r2SCAN meta-GGA predicts that tetragonal intermetallic Ca₂YPt₄Ga₃ (P4̄m2, No. 115) has a maximum ρλ over the transport axes of 30.7 ×10⁻¹⁶ Ω m².
r2SCAN meta-GGA predicts that orthorhombic zirconium gallium carbide (Zr₄GaC₂) (Cmcm, No. 63) has an EFG tensor eigenvalue Vzz for Ga of 3.64 ×10²¹ V/m², a ηQ(Ga) of 0.12, a magnitude of e²qQ/h at the Ga site of 15.0 MHz, a highest Ga NQR frequency of 7.53 MHz, an EFG tensor eigenvalue Vzz for C of 0.32 ×10²¹ V/m² and a ηQ(C) of 0.87.